Computed values

compound, symmetry, case, functional, substitution energy E_sub [eV]
Mo4Cr3, I4/mmm, "Fe substituting for Cr (8-fold site), 1 in 15", PBEsol, 0.4